Computed values

r2SCAN gives SnIn3Pd (C2/m, No. 12) an atomic volume of 24.3 Å³ per atom.